Within OFR2, a neutral V_{Mo} center in Ta2W2MoN5 (space group P-6m2) (40-atom cell, from the pure elements) is found to have a ΔEf of -1.40 eV.
Within SOGGA, a neutral V_{In} center (site 3 of 5) in Ba2AgIn7 (space group P-4m2) (30-atom cell, from the pure elements) (remark: doubtful: it includes the strain energy of another functional's geometry) is found to have a ΔEf of 1.03 eV.
Within LDA, a neutral V_{Sc} center (site 2 of 2) in Sc4CuC2Sb (space group P-6m2) (32-atom cell, from the pure elements) (remark: doubtful: it includes the strain energy of another functional's geometry) is found to have a ΔEf of 3.99 eV.
Within r²SCAN, a neutral Cu_{i} center in MgMn2Cl6 (space group C2/m) (36-atom cell, from the pure elements) (remark: not the ground state; doubtful: it includes the strain energy of another functional's geometry) is found to have a ΔEf of 2.85 eV.